First-principles data

rev-vdW-DF2 predicts that surface-bound Al(CH₃) on the (110) facet of tungsten (supercell area of 1.14 nm²) (remark: not checked against measurements; a forced packing, past saturation) has a mean formation energy per adsorbate (11.4 per nm², against Al(s), CH4(g) and H2(g)) of -0.45 eV and a mean formation energy per adsorbate (12.3 per nm², against Al(s), CH4(g) and H2(g)) of -0.16 eV.
optB88-vdW//rev-vdW-DF2 gives the SiH₃ adlayer on the Si-terminated NiSi₂(111) surface (supercell area of 1.15 nm²) (remark: not checked against measurements) a mean formation energy per adsorbate (7.8 per nm², against SiH4(g) and H2(g)) of -0.31 eV, a mean formation energy per adsorbate (8.7 per nm², against SiH4(g) and H2(g)) of -0.03 eV and a mean formation energy per adsorbate (9.5 per nm², against SiH4(g) and H2(g)) of 0.22 eV.
rev-vdW-DF2 predicts that an adlayer of C2H5 on Ni(111) (0.85 nm² cell) (remark: not checked against measurements) has a mean formation energy per adsorbate (1.2 per nm², against CH4(g) and H2(g)) of 1.07 eV, a mean formation energy per adsorbate (2.4 per nm², against CH4(g) and H2(g)) of 1.09 eV, a mean formation energy per adsorbate (3.5 per nm², against CH4(g) and H2(g)) of 1.11 eV, a mean formation energy per adsorbate (4.7 per nm², against CH4(g) and H2(g)) of 1.13 eV, a mean formation energy per adsorbate (5.9 per nm², against CH4(g) and H2(g)) of 1.27 eV and a mean formation energy per adsorbate (7.1 per nm², against CH4(g) and H2(g)) of 1.38 eV.
rev-vdW-DF2 gives surface-bound C₂H₅ on the (111) facet of iridium (supercell area of 1.03 nm²) a mean formation energy per adsorbate (1.0 per nm², against CH4(g) and H2(g)) of 0.78 eV, a mean formation energy per adsorbate (1.9 per nm², against CH4(g) and H2(g)) of 0.78 eV, a mean formation energy per adsorbate (2.9 per nm², against CH4(g) and H2(g)) of 0.77 eV, a mean formation energy per adsorbate (3.9 per nm², against CH4(g) and H2(g)) of 0.77 eV, a mean formation energy per adsorbate (4.8 per nm², against CH4(g) and H2(g)) of 0.85 eV and a mean formation energy per adsorbate (5.8 per nm², against CH4(g) and H2(g)) of 0.94 eV.
RPBE//rev-vdW-DF2 gives Cl-covered Mo(110) surface (atomic Cl adlayer) (supercell area of 1.12 nm²) (remark: at best metastable in rev-vdW-DF2; a forced packing, past saturation) a mean formation energy per adsorbate (14.3 per nm², against Cl2(g)) of -1.07 eV.
rev-vdW-DF2 gives adsorbed layer of Cl atoms on Si-terminated Mo₅Si₃(110) (supercell area of 1.01 nm²) (remark: not checked against measurements; the surface itself rearranges; at best metastable in rev-vdW-DF2) a mean formation energy per adsorbate (10.9 per nm², against Cl2(g)) of -1.61 eV.
r2SCAN+rVV10//rev-vdW-DF2 gives an OH adlayer on the Si-terminated IrSi(011) surface (axes b < a < c) (supercell area of 1.57 nm²) (remark: not checked against measurements; may be far too high, as forms that rebuild the surface were set aside) a mean formation energy per adsorbate (6.4 per nm², against H2O(g) and H2(g)) of -1.21 eV.
optB88-vdW//rev-vdW-DF2 gives the OH adlayer on the Si-terminated CoSi₂(111) surface (supercell area of 1.12 nm²) (remark: not checked against measurements; the surface itself rearranges; lies above a mixture of thinner and denser layers in rev-vdW-DF2; may be far too high, as forms that rebuild the surface were set aside) a mean formation energy per adsorbate (16.1 per nm², against H2O(g) and H2(g)) of -0.90 eV.
rev-vdW-DF2 predicts that an adlayer of acac on the Ni/Si-terminated NiSi(111) surface (1.16 nm² cell, acac: acetylacetonate) (remark: not checked against measurements) has a mean formation energy per adsorbate (1.7 per nm², against CH4(g), H2O(g) and H2(g)) of 3.32 eV, a mean formation energy per adsorbate (2.6 per nm², against CH4(g), H2O(g) and H2(g)) of 3.29 eV and a mean formation energy per adsorbate (4.3 per nm², against CH4(g), H2O(g) and H2(g)) of 4.39 eV.
optB88-vdW//rev-vdW-DF2 predicts that surface-bound CH₃C on the (111) facet of rhodium (supercell area of 1.01 nm²) (remark: a forced packing, past saturation) has a mean formation energy per adsorbate (10.9 per nm², against CH4(g) and H2(g)) of 1.76 eV and a mean formation energy per adsorbate (11.9 per nm², against CH4(g) and H2(g)) of 2.05 eV.
optB88-vdW//rev-vdW-DF2 predicts that an adlayer of SiF on Si-terminated TiSi₂(111) in the C54 phase (supercell area of 1.36 nm²) (remark: not checked against measurements; the surface itself rearranges; at best metastable in rev-vdW-DF2) has a mean formation energy per adsorbate (13.2 per nm², against HF(g), SiH4(g) and H2(g)) of -1.02 eV.
rev-vdW-DF2 gives ethylcyclopentadienyl on the Ru(10-15) surface (supercell area of 1.69 nm²) (remark: not checked against measurements; a forced packing, past saturation) a mean formation energy per adsorbate (4.7 per nm², against CH4(g) and H2(g)) of 6.04 eV.